Simulation summary

With LDA, we obtain for an atomically thin sheet of Ga2TeSe (space group R3m) (2-layer stack) (remark: doubtful) a VBM depth below vacuum of 5.09 eV.

Calculations on a neutral scandium-on-yttrium antisite defect (Sc_Y) (site 3 of 4) in Y9Sc2InN12 (space group C2/m) (24-site supercell) with rVV10 yield a theoretical widest gap in the density of states around E_F of 0.526 eV and a theoretical HOMO-LUMO energy gap ΔE_HL of 0.526 eV.

With PBE, we obtain for LiNbO2 (11-20) (space group P6_3/mmc) (4.3-Å-thick slab) a work function φ of 2.65 eV.

With PBEsol, we obtain for a neutral N vacancy in LiBa3N (space group P63/mmc) (30-atom cell, from the pure elements) (remark: doubtful: two programs disagree under PBEsol) a defect formation energy of 2.26 eV.

Calculations on GaAlNP (space group P222_1) with PBE yield a bulk modulus B of 112 GPa.

With PBE, we obtain for a neutral lithium interstitial (Li_i) in tetragonal GeO2 (24-atom simulation cell, O-rich chemical potentials) (remark: doubtful: it includes the strain energy of another functional's geometry) a defect formation energy of 0.65 eV.

With PBEsol+D3(BJ), we obtain for an atomically thin sheet of SbGaSe2Te (space group Cm) (2-layer stack) (remark: doubtful) a work function φ of 4.62 eV.

Calculations on Co3Si (0001) (space group P6_3/mmc) (5.9-Å-thick slab) with PBEsol yield a work function φ of 5.01 eV.

With BLYP, we obtain for the (010) surface of TiGeO4 (space group Cmmm) (13.0 Å film) (remark: doubtful: it includes the strain energy of another functional's geometry) a surface energy σ of 0.62 J/m^2.

Calculations on ZrSnS4 (space group P3m1) with HSE06@PBE yield a theoretical widest gap in the density of states around E_F of 1.808 eV and a theoretical HOMO-LUMO energy gap ΔE_HL of 1.808 eV.

Calculations on Cs2NF (space group Imm2) with PBE yield an electronic DOS in a window of about ±0.2 eV centered on the Fermi energy of 1.342 states/eV per atom and an average Fermi velocity of 1.791 10⁵ m/s.

Calculations on a substitutional antimony impurity at the germanium site (Sb_Ge) in a sheet of GeTiO3 (1 of 6 replaced) with PBEsol (remark: doubtful) yield an electron affinity χ of 3.60 eV.

With PBEsol, we obtain for a substitutional palladium impurity at the platinum site (Pd_Pt) (site 1 of 2) in Pt2Ni2GeSi3 (space group Pm) (25% Pd substitution) an electronic DOS in a window of about ±0.4 eV centered on the Fermi energy of 0.262 states/eV per atom.

With AM05, we obtain for a substitutional tantalum impurity at the hafnium site (Ta_Hf) in HfVO4 (space group Cmmm) (1 of 4 replaced) (remark: doubtful) an electronic DOS in a window of about ±0.4 eV centered on the Fermi energy of 0.473 states/eV per atom and a degree of spin polarisation around E_F of 99.06 %.

Calculations on a neutral hafnium monovacancy (V_Hf) in α-NaFeO2-type SrHfN2 (28-site supercell) with RPBE (remark: doubtful: the moment doesn't fit the electron count, so bands are partly filled on this k-mesh) yield a total spin moment m_s of the cell of 3.309 μB and a maximum spin magnetic moment on a single atom of 0.357 μB.

With LDA, we obtain for Sb substituting for Si (site 3 of 4) in LaTi3Si4 (space group Pm) (25% Sb) an electronic DOS in a window of about ±0.4 eV centered on the Fermi energy of 0.624 states/eV per atom.